r2SCAN+rVV10 run on InP (110) surface, otherwise clean, reaction Ga(C2H5)2* → GaC2H5* + H* + C2H4(g) (β-hydride elimination; the group's β H atom goes to a surface In atom that is bonded to its site) at two bonded surface atoms (In-H and P-Ga(C2H5)2), 1.47 nm² cell finished: TS distance between the H and In atoms that become bonded = 1.77 angstrom, d(C–H) at the TS (bond cleaved) = 2.02 angstrom, transition-state interatomic distance of the Ga–C bond broken in the reaction, smaller of two values = 2.28 angstrom, TS bond length of the longer of the two Ga–C bonds that are cleaved = 3.11 angstrom, lower bound on the magnitude of the imaginary frequency at the transition state = 355 1/cm
r2SCAN with semicore states run on amorphous oxide with a metal composition of In:Ga:Zn = 1:4:1, O atom (bonded to 1 In, 2 Ga and 1 Zn at 1.89 to 2.26 Å), defect-free, quenched sample 4 (remark: such values missed their lab check; a learned potential made the glass) finished: ¹⁷O quadrupole coupling C_Q (eQV_zz/h) = 2.70 MHz
HSE run on quartz (SiO2) in P3221, complex formed by magnesium incorporated on the silicon sublattice and an interstitial lithium atom, net spin 2 μB at charge +1 and 1 μB at charge 0 (remark: the spin is unsure; the carrier changes its orbital on the way; such barriers missed their lab check, and real ones can be far lower) finished: ΔE_b for h⁺ capture (Marcus), initial charge state 0 = 0.00 eV
optB86b-vdW on r2SCAN geometries run on TaC in Fm-3m, Bi in solid solution, rich limits set by the pure elements or spontaneous vacancies, ignoring other compounds (remark: the same calculation in r2SCAN missed its lab check; may not be converged with the cell's size; this route is in doubt) finished: equilibrium E_a for C-vacancy-assisted diffusion from the ground-state site, Ta-rich = 6.16 eV, equilibrium activation energy for diffusion by the C vacancy mechanism, relative to its most stable site (C-rich limit) = 7.95 eV
HISS run on near-interface Mg_Ga plus H in an a-HfO2/a-InGaZnO4 stack, 3.1 Å into the amorphous InGaZnO4 from interface 1 (remark: one site in one model; includes a wider rearrangement of the stack; not checked against measurements) finished: dissociation energy for release of a free H atom, E_F = E_CBM of a-InGaZnO4 = 3.11 eV
HSE run on alpha-Al2O3 in R-3c, palladium incorporated on the aluminum sublattice, charge 0, spin 1/2, about C1 symmetry, nucleus: O with 3 Al at 1.87 to 2.02 Å and 1 Pd at 2.01 Å, 2.01 Å from the atom with the most spin, mean of 3 alike finished: ¹⁷O principal hyperfine coupling constant (smallest in magnitude) = -12.4 MHz, principal component of A(¹⁷O) with the second-largest magnitude = -12.5 MHz, ¹⁷O principal hyperfine coupling constant (largest in magnitude) = -26.4 MHz, core-polarization contribution to the ¹⁷O isotropic hyperfine coupling constant = 2.95 MHz
DD-PBE0 on HSE06 geometries run on hexagonal La2O3 in P-3m1, Hf on La's site next to a vacancy of O, charge -2, spin 3/2, on the O site with 4 La at a mean 2.39 Å, about C3v symmetry, nucleus: Hf with 3 O at 2.02 Å, part of the defect, 3.41 Å from the atom with the most spin (remark: hardly checked against measurements for such a metal; the ground state is unsure; the isotropic part lacks core polarization) finished: ¹⁷⁷Hf Fermi contact hyperfine interaction = -83.6 MHz, ¹⁷⁷Hf anisotropic hyperfine parameter b (A∥ = a + 2b) = 1.47 MHz
HSE06 + one-dimensional multiphonon theory run on rutile TiO2 in P42/mnm, mercury incorporated on the titanium sublattice, net spin 1 μB at charge +1 and 0 μB at charge 0 (remark: one charge is never the lowest (negative U); depends on the cell's size; the host also self-traps holes; other routes probably dominate; such values missed their lab check badly, and real capture can be far faster) finished: direct MPE hole capture cross section at room temperature (initial charge 0) = 2.9e-18 cm², direct MPE hole capture cross section at 150 K (initial charge 0) = 4.6e-18 cm², direct MPE hole capture cross section at 450 K (initial charge 0) = 2.1e-18 cm², C_p (300 K, direct multiphonon capture, defect charge q = 0 before capture) = 2.1e-11 cm³/s, activation energy of the hole capture cross section near 300 K for charge state 0 = -0.02 eV
r²SCAN run on Si in Fd-3m, Be substituting for Si at the interstitial-type Frank partial, Burgers vector 1/3⟨111⟩, line along ⟨110⟩, fault plane (111), core structure: 5/7 ring, with every atom fourfold, one defect per 15.4 Å of line finished: nearest-neighbor distance of Be at the dislocation core, charge state 0 = 2.28 angstrom, q_Löwdin(Be) at the dislocation core, defect charge q = 0 = 1.29 e, distance r from the core center, most stable site, charge state 0 = 2.3 angstrom, Voronoi excess volume, before segregation, of its most favourable core site at charge 0 = 5.0 %
LAK ΔSCF on r2SCAN geometries run on amorphous Ga-Zn-O with Ga:Zn = 5:1, Ga atom (with a share of the trapped electrons; neighbours O at 1.87, 1.89 and 1.94 Å; nearest metal Ga at 2.40 Å; 1.61 Å from the defect) at an O vacancy (charge 0; the missing O was bonded to 2 Ga and 1 Zn; nearest metals Ga at 1.6 Å, Ga at 1.7 Å, Zn at 2.6 Å, Ga at 3.0 Å and Ga at 3.3 Å) (remark: not checked against measurements; a learned potential made the glass) finished: core-electron binding energy shift ΔCEBE of Ga 2p from the Ga mean in the defect-free film = -0.26 eV
HSE06 (relaxed in HSE06) run on Cl on O's site in amorphous In-Ga oxide (In:Ga = 2:1) (remark: a learned potential made the glass; not checked against measurements; a lower hop is often missed; one hop doesn't show how mobile it is) finished: standard deviation over sites of the lowest single-hop barrier for Cl migration, charge +1 = 0.60 eV
DD-RSH-CAM run on rutile GeO2 in P42/mnm, Si on O's site (remark: an unsure finite-size correction; the host's gap may be too wide) finished: trap level E_t − E_v (6+/4+) = 2.68 eV, trap depth E_c − E_t (6+/4+) = 2.51 eV